Calculated properties

Q: What does r2SCAN give for Cr on Ti's site in rutile TiO2 (space group P42/mnm) (charge +2, atom: Ti with 6 O at 1.84 to 2.22 Å, 3.6 Å from the defect)?
A: The QTAIM atomic charge of Ti in the ground state is 2.32 e and the change in Ti Bader charge relative to the perfect crystal is -0.02 e.

Q: What does r²SCAN on r²SCAN+rVV10 geometries give for a surface Ti atom (bonded to H and 10 Ti; 0.2 Å below the adsorbate-free surface's top heavy atom) beside reacted acetylacetone (enol) (split into C5H7O (on Ti), O (on Ti) and H (on Ti)) on clean Ti(0001) (adsorption density 0.84 nm⁻²) (remark: other products may be lower)?
A: The atoms-in-molecules (AIM) charge on Ti in the ground state is 0.04 e and the q_Bader(Ti) with the core hole (hole charge included) is -0.50 e.